Task: estimate the LAK ΔSCF on r²SCAN geometries result for a Ga atom (neighbours O at 1.86, 1.92, 1.94 and 1.96 Å; H at 1.65 Å; nearest metal Zn at 2.81 Å; 1.65 Å from the defect) at interstitial H (charge -1; as H on metal; nearest metals Ga at 1.7 Å, Zn at 1.7 Å, Zn at 2.8 Å, Ga at 3.1 Å and Zn at 3.2 Å) in amorphous InGaZnO$_{4}$ (remark: not checked against measurements; a learned potential made the glass; usually not the lowest form at this charge; without the cell's charged background, about 0.2 eV higher per unit of positive charge).
Answer: gallium 2p core-level binding energy minus its mean value in the film without defects -0.47 eV

Task: estimate the RPBE + defect scattering theory result for a substitutional Se impurity in Ru (#194).
Answer: orientationally averaged specific residual resistivity (dilute limit) 9.90 μΩ cm per at.%

Task: estimate the PBE0-D3(BJ)//ωB97X-D3(BJ) result for gaseous AlCl2(NHtBu) (name: (tert-butylamido)dichloroaluminium).
Answer: vertical IE 9.03 eV

Q: What does PBEsol give for the band of the bend of CH bonded to two C and Hf (mixed with the C-C stretch of CH bonded to two C and Hf; the 3rd highest in wavenumber of 5 such; 2 modes per cell) at the reacting site before the step O-Hf(C5H5)(NMe2)2* → O-HfH(C5H5)(NMe2)* + MeN=CH2 (earlier: HfCp(NMe2)3 binds at O-H and loses NMe2 as HNMe2) on OH-terminated α-cristobalite SiO$_{2}$(101) with 4.9 single Si-OH groups per nm² (in-plane cell area of 1.6 nm²) (remark: not checked against measurements; rough, from few k-points)?
A: The per-cell infrared absorption intensity summed over x and y in the surface plane is 30 km/mol.